V_Ti× in orthorhombic Bi2 O5 Ti1 (Cmc2₁) was studied in DFT (r2SCAN), where its change in net spin moment caused by a single vacancy equals 2 μB. Within DFT (r2SCAN), TiWC2 (I41/amd) is found to have a computed band gap E_g of 0.00 eV.